Crystal & Space group & Theory & Mean Bader basin volume (Ni) [Å³] & Mean Bader basin volume (Al) [Å³] & Mean Bader basin volume (Ge) [Å³] \\
\hline
nickel aluminum germanide (Ni$_4$Al$_3$Ge) & R3 & DFT (r2SCAN) & 16.1 & 5.9 & 14.4 \\